DFT results

1. the aqueous cleavage of the Si-C bond of Si(CH2SiH3)F2-CH2SiH3 (a cluster model of SiC or SiCO) by OH⁻, 3 further explicit waters, etchant at 1 mol/L, associative path: LC-ωPBE-D3(BJ)/SMD//B3LYP-D4 (remark: this method missed its lab check) ΔG‡(25 °C, largest rise from reactants or any earlier minimum) 130.3 kJ mol⁻¹, log10 of the pseudo-first-order Eyring rate constant per bond in s⁻¹ at 25 °C and 1 mol/L etchant -10.0